Calculated properties

When CoMnNbHf (space group F-43m) is calculated with r²SCAN, the near-Fermi-level density of states (DOS, window half-width ≈ 0.2 eV) is 0.493 states/eV per atom, the avg. Fermi velocity vF is 3.697 10⁵ m/s, the spin polarization around the Fermi energy is 61.79 % and the maximum local spin moment is 1.409 μB.
When a (100) thin film of Zr2Ge (~8 Å thick, outermost Ge replaced by Si) is calculated with HSEsol, the near-Fermi-level density of states (DOS, window half-width ≈ 0.2 eV) is 0.848 states/eV per atom.
We ran HSE on a (100) thin film of IrY2Si2 (roughly 13 angstroms thick, using the ordered phase's crystallographic axes, outermost yttrium atoms replaced by lanthanum) and found that its near-Fermi-level density of states (DOS, window half-width ≈ 0.2 eV) is 0.441 states/eV per atom.
When the (0 1 0) surface plane of WYO4 (space group Cmmm) (13.8-Å-thick slab) is calculated with HSE, the near-Fermi-level density of states (DOS, window half-width ≈ 0.2 eV) is 0.284 states/eV per atom.
When the (1 0 1) surface plane of SnGa8 (space group I4/mmm) (8.0-Å-thick slab) is calculated with WC (remark: doubtful), the near-Fermi-level density of states (DOS, window half-width ≈ 0.2 eV) is 0.440 states/eV per atom.
We ran SOGGA on the (11-20) surface plane of Al6AgNiPt2 (space group P3m1) (4.2-Å-thick slab) (remark: doubtful) and found that its near-Fermi-level density of states (DOS, window half-width ≈ 0.2 eV) is 0.490 states/eV per atom.
When the (10-10) surface plane of Ag3RhCa4 (space group R-3m) (5.8-Å-thick slab) is calculated with GGA-PBEsol, the near-Fermi-level density of states (DOS, window half-width ≈ 0.2 eV) is 0.519 states/eV per atom.
We ran HSE on La2CaAs2 (space group P4/mbm) and found that its near-Fermi-level density of states (DOS, window half-width ≈ 0.2 eV) is 0.213 states/eV per atom.